HSE06 run on PbSi3CGe3 in Pmm2 (remark: doubtful) finished: computed E_gap = 0.3 eV
r2SCAN+D4 run on GaAlB3N5 in R3m finished: formation energy = -0.9 eV per atom
HSE06 run on Ca2SeTe in R-3m finished: computed minimum vertical band gap = 3.315 eV
r2SCAN run on K4HCl2Br in P2/m finished: V/N = 31 A^3/atom
r2SCAN+rVV10 run on Zr2GeN in P63/mmc finished: formation energy = -1.4 eV per atom
rigid-ion Morse (force field) run on MgZn3O4 in I-42m, ε = +1% along [100], all other strain components zero finished: energy difference ΔE with respect to the unstrained lattice = 0.591 meV atom⁻¹, applied uniaxial stress (σ > 0 for tension) = 1.605 GPa
PBEsol run on Ru4NiPdAl4 in Amm2 finished: V/N = 13 A^3/atom
mBEEF run on SrCaSn3O8 in Cm finished: V/N = 15 A^3/atom
PET-OMat-S (machine-learned potential) run on Cs2ZnSiTe4 in I-42m finished: K0 = 15 GPa
vdW-DF-cx run on TiSb2 (titanium diantimonide) in P4/nmm finished: density of electronic states g(E) within roughly 0.2 eV on either side of the Fermi level = 0.538 states/eV per atom
PBEsol run on Pt2CuAl in P4/mmm finished: computed E_gap = 0.0 eV
AM05 run on TiNiGe in Pnma, biaxially strained by +1.5% in the (001) plane finished: energy difference ΔE with respect to the unstrained lattice = 5.492 meV atom⁻¹, average in-plane normal stress (+ tensile, − compressive) = 4.283 GPa